First-principles data

RPBE//rev-vdW-DF2 run on (001) CuAl surface in C2/m, outer planes as cut: Al/Al/Al/Cu at depths of 0.0/0.2/0.4/1.7 Å, axes: 12.1 × 4.1 × 6.9 Å (remark: not checked against measurements) finished: WF = 4.35 eV
r2SCAN+rVV10 on rescaled PBEsol geometries run on (11-28) Ru surface in P6_3/mmc, vicinal to (0001), no surface reconstruction (remark: not checked against measurements; run without spin, though a magnetic state lies lower) finished: WF = 4.55 eV; vs experiment: Ru (hcp, P63/mmc): work function 4.52 eV (photoelectric)
RPBE run on Cu(111) with Ir in a quarter of its top layer (remark: the added element's arrangement is assumed) finished: WF = 4.90 eV
optB88-vdW//rev-vdW-DF2 run on (100) CoSi2 surface in Fm-3m, outer planes as cut: Co/Si2/Co/Si2 at depths of 0.0/1.3/2.7/4.0 Å (remark: not checked against measurements) finished: WF = 4.28 eV; vs experiment: CoSi2 (Fm-3m): work function 4.4 eV (approximate mid-value of reported values)
RPBE run on Mo(110) with 25% of its top-layer atoms replaced by Ta (remark: the added element's arrangement is assumed) finished: WF = 4.47 eV
DFT-PBEsol run on (501) Ir surface in Fm-3m, vicinal to (100), no surface reconstruction (remark: not checked against measurements) finished: WF = 5.41 eV; vs experiment: Ir (fcc, Fm-3m): work function 5.3 eV (polycrystal)
r2SCAN+rVV10 on rescaled PBEsol geometries run on (553) TiN surface in Fm-3m, unreconstructed stepped surface with N-terminated (111) terraces, edge termination favoured by PBEsol at midpoint chemical potentials, minimum coordination number 3 (on N), N-deficient by 0.67 atoms per period vs. bulk and terraces (remark: not checked against measurements) finished: WF = 5.34 eV; vs experiment: TiN (Fm-3m): work function 4.7 eV
r2SCAN+rVV10//rev-vdW-DF2 run on (210) TiSi surface in Pnma, outer planes as cut: Si2/Si2/Ti2/Ti2 at depths of 0.0/1.6/1.8/2.3 Å, axes: 6.5 × 3.6 × 5.0 Å (remark: not checked against measurements) finished: WF = 5.16 eV